r2SCAN+U run on Ni2InO4 [Fd-3m] finished: absorption of a small sphere in water (400 to 700 nm) = 15 μm²/μm³, absorption of a small sphere in water (700 to 1350 nm) = 15 μm²/μm³
r²SCAN run on Zr60B25N15 glass (remark: a learned potential made the glass; the density missed its lab check) finished: mean coordination by solid-angle shells = 10.673, mean bond length by solid-angle shells = 2.817 Å
r2SCAN+rVV10 run on Ga2AlSb3 [I-4m2, #119] finished: vibrational free energy (200 K) = 3 meV/atom
G₀W₀@HSE06 run on K2CuIn3Se6 [C2/c, #15], r2SCAN+rVV10 optimized structure finished: computed least direct gap = 2.41 eV